formula  case  functional  remark  result
fluorine-functionalized amorphous SiO2 at a coverage of 4.1 F/nm²  reaction HfCp(NMe2)3 → Hf(C5H5)(NMe2)2* + NMe2* (opening one of the surface's Si-O bonds; HfCp(NMe2)3 = (cyclopentadienyl)tris(dimethylamido)hafnium), 1.45 nm² surface unit cell  optB88-vdW//r2SCAN+rVV10  r2SCAN+rVV10 missed its lab check on barriers; one patch of a glass that a learned potential made; the slab has a lower form  activation barrier relative to the adsorbed state 0.01 eV; energy of the transition state with respect to the separated reactants -1.02 eV
H-passivated Si(001)-2×1  reaction Si2Cl6(g) + H* → SiCl3* + SiHCl3(g) (exchange with a surface group; the two bonds swap partners) at a surface Ge atom next to Si, 2.36 nm² surface cell  HSE06-D3(BJ)//r2SCAN+rVV10  not checked against measurements; a lower path may exist  activation energy E_a measured from the adsorbed state 2.36 eV; barrier height measured from the separated reactants 1.68 eV; reverse activation energy relative to the adsorbed products 2.90 eV; overall energy barrier including desorption (largest rise from any state to a subsequent one) 2.36 eV
H-covered Si(001)-2×1, strained by +1.5% in its plane  reaction SiH4(g) + H* → SiH3* + H2(g) (exchange with a surface group; the molecule's Si atom gives one of its own H atoms to the leaving group, and takes the surface's) at a surface Si atom, 2.44 nm² cell  HSE06-D3(BJ)//r2SCAN+rVV10  not checked against measurements  E_a from the adsorbed state 2.48 eV; E_TS − E(separated reactants) 2.17 eV; reverse activation energy from the adsorbed products 2.49 eV; overall energy barrier including desorption (largest rise from any state to a later one) 2.48 eV
β-Si3N4(0001) terminated with 6.0 NH2 and 6.0 NH groups per nm²  reaction N-SiCl3* + NH3 → N-SiCl2(NH2)* + HCl (co-reactant's ligand exchange; following N-H* + SiCl4 → N-SiCl3* + HCl; the grafted Si is bonded to one NH of the surface), surface cell area 1.50 nm²  RPBE//r2SCAN+rVV10  r2SCAN+rVV10 missed its lab check on barriers  E_a from the adsorbed state 0.46 eV; E_TS − E(separated reactants) 0.70 eV; reverse activation energy from the adsorbed products 1.03 eV; overall energy barrier including desorption (largest rise from any state to a later one) 0.70 eV